Computed values

Within PBEsol, Ta4GeSi (space group P4/mcc) is found to have a calculated Eg of 0.0 eV. Ta2Mo5 (space group I4/mmm) was studied in SOGGA, where its calculated Eg equals 0.0 eV. Within HSE06+D3, monoclinic BaPb3O4 (space group Pm, monoclinic) is found to have a calculated Eg of 2.9 eV. Within HSEsol, the (110) surface of MgTiTa (space group P4/nmm) (9.2 Å film) is found to have a calculated Eg of 0.0 eV. Within HSEsol, a sheet of W2O3I4 (space group C2/m) (2 layers) is found to have a calculated Eg of 0.0 eV. Within PBEsol, the (110) facet of tetragonal Pt3PdNi4 (space group P4mm, tetragonal) (7.6 Å thick film) is found to have a calculated Eg of 0.0 eV. In3P2As (space group C2) was studied in HSEsol, where its calculated Eg equals 0.9 eV. The (101) surface of La2Y4Sn3O2 (space group I4/mmm) (13.7 Å film) was studied in HISS, where its calculated Eg equals 0.0 eV. Within HISS+SOC, the (010) facet of orthorhombic La2AlSi (space group Pmc21, orthorhombic) (6.1 Å thick film) is found to have a calculated Eg of 0.0 eV. The (311) surface of L12 PtNi3 (space group Pm-3m) (5.4 Å film) was studied in HSE06, where its calculated Eg equals 0.0 eV. Within DD-RSH-CAM, trigonal Ba6Mg6AsP5H6 (space group P31m, trigonal) is found to have a calculated Eg of 2.7 eV. The (100) surface of CdIn2GeAs4 (space group I-42m) (12.0 Å film) was studied in PBEsol+D3, where its calculated Eg equals 0.0 eV. A freestanding sheet of tetragonal PH4I (space group P4/nmm, tetragonal) (3-layer stack) was studied in LDA, where its calculated Eg equals 3.1 eV. Within HSE06, the (11-20) facet of rhombohedral PrAlH6 (space group R-3m, rhombohedral) (9.4 Å thick film) is found to have a calculated Eg of 3.0 eV. Within HISS, the (110) surface of Ga2GeBi (space group I-42d) (10.6 Å film) is found to have a calculated Eg of 0.0 eV. A (10-10) surface slab of MgIn2As2 (thickness t ≈ 10 Å (ordered-cell indices), Tl substitution at the outermost In sites) was studied in HSE06, where its calculated Eg equals 0.0 eV.